Sc₂SbBi(010) (Pbcm), 10.8 Å film
functional: optB86b-vdW
remark: doubtful: it includes the strain energy of another functional's geometry
γ_surf: 1.02 J m-2

Sc5GaTe4 (I4/m), (110) surface, 12.9 Å film
functional: r2SCAN+SOC
remark: doubtful: it includes the strain energy of another functional's geometry
γ_surf: 0.55 J m-2

Fe₇Ir(100) (I4/mmm), 8.0 Å film
functional: HSE06
remark: doubtful: it includes the strain energy of another functional's geometry
γ_surf: 2.30 J m-2

Pd3PtGe2 (C2/c), (001) surface, 5.7 Å film
functional: HSE06
remark: doubtful: it includes the strain energy of another functional's geometry
γ_surf: 1.31 J m-2

MgTiN2 (R-3m), (11-20) surface, 4.5 Å film
functional: MACE-MPA-0 (machine-learned potential)
γ_surf: 2.53 J m-2

HfFeGe(001) (P4/nmm), 12.4 Å film
functional: LDA
remark: doubtful: it includes the strain energy of another functional's geometry
γ_surf: 1.22 J m-2

Co₂SnGe(001) (P2₁/c), 8.1 Å film
functional: HSE06
remark: doubtful: it includes the strain energy of another functional's geometry
γ_surf: 2.05 J m-2

tellurium(001) (Pm3̄m), 13.0 Å film
functional: HSE06
remark: doubtful: it includes the strain energy of another functional's geometry
γ_surf: 0.15 J m-2